Calculated properties

scalar-relativistic r2SCAN predicts that an isolated pair of neutral Al and Bi atoms (lowest electronic state found, relative to the separate atoms) (remark: not checked against measurements; lacks spin-orbit coupling, which matters here) has an interaction energy (1 Å apart) of 136.8 eV, an interaction energy (1.1 Å apart) of 88.57 eV, an interaction energy (1.2 Å apart) of 58.48 eV, an interaction energy (1.3 Å apart) of 39.09 eV, an interaction energy (1.4 Å apart) of 26.20 eV and an interaction energy (1.5 Å apart) of 17.43 eV.
DFT-r2SCAN predicts that wz-Al$_{0.75}$Sc$_{0.25}$N with a cation-site Ga concentration of 8.33% ((0001) thin film under +1% biaxial strain, one quasirandom Al$_{32}$Sc$_{12}$Ga$_{4}$N$_{48}$ supercell, monodomain state) (remark: the same calculation in r2SCAN+rVV10 missed its lab check) has a piezoelectric constant d33,f of a clamped film (along its normal) of 10.06 pm/V.
DFT (LDA) predicts that tetragonal (P42/nmc) HfO$_{2}$ doped with 3.12 at.% Si (cation basis) (relaxed lattice parameters and positions (zero stress), one Hf$_{31}$SiO$_{64}$ SQS, no configurational averaging) (remark: not checked against measurements; the cell is held, and may deform if free) has a mean optical permittivity of 5.17.
PBEsol ΔSCF on r2SCAN+rVV10 geometries gives a surface Zn atom (bonded to 3 O, and to N of the adsorbate; 1.6 Å below the adsorbate-free surface's top heavy atom) beside intact adsorbed pyridine on pristine am-InGaZnO$_{4}$ surface (adsorbed at a surface density of 0.86 × 10¹⁴ per cm²) (remark: its lab check passed, but had no case like this; one small patch, and a learned potential made the glass) a core-level Zn 2p3/2 binding-energy shift (relative to the substrate's own line) of 0.22 eV.
r2SCAN+rVV10 gives tricarbonyl(2,3-dimethylbutadiene)ruthenium adsorbed on bare Pt(111) (1.07 nm² cell) (remark: its electronic state is in doubt; the adsorbed molecule has a nearly broken bond) a shortest distance from the molecule's C to the surface's Pt of 1.94 Å, a shortest distance from the molecule's Ru to the surface's Pt of 2.77 Å, an elongation of the molecule's most stretched Ru-C bond on adsorption of 27 % and a net Bader charge of the adsorbed molecule of 0.22 e.
r2SCAN+rVV10 gives N2H4 adsorbed on bare θ-TaN(0001), ending in Ta (coverage 1.12 per nm², intact) (remark: this method missed its lab check; the surface is metastable, as it has a lower form; at best metastable, as a reacted form is lower in r2SCAN+rVV10) an adsorption energy (negative if bound) of -2.07 eV.
r2SCAN+rVV10 gives a vdW stack of 4 WS$_{2}$ layers in AbA-BaB-AcA-CaC registry (stacking written from the bottom layer up, anion sites capitalized) a lattice constant (fixed at the lone layer's) of 3.173 Å.
r2SCAN + spin-orbit coupling + Boltzmann transport with a constant mean free path predicts that hexagonal LuNiPb (No. 189) (r2SCAN-relaxed structure) (remark: the same calculation in r2SCAN missed its lab check; so anisotropic that a polycrystal's value can lie far from the mean) has an apparent carrier density from the size of the mean Hall coefficient at 295 K of 0.596 ×10²² cm⁻³ and a Hall mobility at 295 K per nm of mean free path of 4.23 cm²/(V s).
DFT-PBEsol predicts that a tin-for-titanium substitution in titanium(III) nitride (TiN) (remark: not checked against measurements) has a relaxation volume of 7.0 Å³, a slope of the formation energy with tensile biaxial strain in the (001) plane of -210 meV/% and a slope of the formation energy with tensile strain under uniaxial stress along [100] of -87 meV/%.
r2SCAN+rVV10 gives a Si atom (in SiH2; bonded to 2 H, and to 2 Ru of the surface) of reacted SiH4 (split into SiH2 (on Ru) and 2 × H (on Ru)) on bare, unpassivated (110) RuAl (adsorbed at a surface density of 1.00 × 10¹⁴ per cm²) (remark: other products may be lower) a bond length Si-H of 1.50 Å, a shortest bond length Si-Ru (to the surface) of 2.39 Å, a longest bond length Si-Ru (to the surface) of 2.40 Å and a height above the adsorbate-free surface's top heavy atom of 2.0 Å.
optB88-vdW//rev-vdW-DF2 predicts that Cl_ad on the Si-terminated CoSi$_{2}$(111) slab already carrying 2.7 Co adatoms per nm² (1.12 nm² of surface per periodic cell) (remark: the same calculation in rev-vdW-DF2 missed its lab check on clean surfaces) has an adsorption energy (negative if bound) of -3.31 eV and a change in adsorption energy from the clean surface (positive if weaker) of -0.15 eV.
DD-r2SCAN gives a chromium-for-hafnium substitution in monoclinic hafnium dioxide (No. 14) (most stable configuration of each charge state) (remark: not checked against measurements) a relaxation volume (charge -1, Fermi level at the valence band top) of -1.2 Å³ and a relaxation volume (charge -1, Fermi level at the conduction band bottom) of -2.4 Å³.